Simulation summary

V3B4 (space group Immm), +2% biaxial strain in the (010) plane, other dimensions held by DFT-PBEsol -> density of electronic states g(E) within roughly 0.2 eV on either side of the Fermi level 0.420 states/eV per atom, elastic strain energy 15.15 meV atom⁻¹, average in-plane stress (σxx + σyy)/2 (tensile > 0) 14.05 GPa